DFT results

formula	case	method	remark	stable charge with the Fermi level at the VBM of 4H-SiC [e]	stable charge with the Fermi level at the CBM of 4H-SiC [e]
silicon vacancy close to the interface between a SiO2 overlayer and 4H-SiC(1-100)	2.8 Å inside the 4H-SiC as measured from interface 1, site with 4 bonds to C	HISS	one site in one model; shallow levels aren't counted; the defect moves or rebonds away from this site	2	-3